Computed values

With PET-MAD-S 1.6 (machine-learned potential), we obtain for ferroelectric LiTaO$_{3}$ (#161) a G$_{H}$ of 89.01 GPa, an E$_{VRH}$ of 216.4 GPa, an elastic stiffness coefficient c$_{11}$ of 231.3 GPa, an elastic stiffness coefficient c$_{12}$ of 49.09 GPa, an elastic stiffness coefficient c$_{13}$ of 80.65 GPa and an elastic stiffness coefficient c$_{33}$ of 267.2 GPa. Experiment gives it a shear modulus of 92.02 GPa (trigonal, 298 K, Hill average of measured adiabatic single-crystal elastic constants), a Young's modulus of 200 GPa (approximate value), a C11 of 233 GPa (298 K), a C12 of 47 GPa (trigonal, single crystal, constant electric field), a C13 of 80 GPa (trigonal, single crystal, constant electric field) and a C33 of 275 GPa (single crystal, 298 K, constant field).